DFT results

crystal  case  functional  N(E) within ~0.2 eV of EF [states/eV per atom]
zirconium trialuminide  slab cut parallel to the (100) plane, ~8 Å thick, outermost Al replaced by Ir  r²SCAN+rVV10  0.647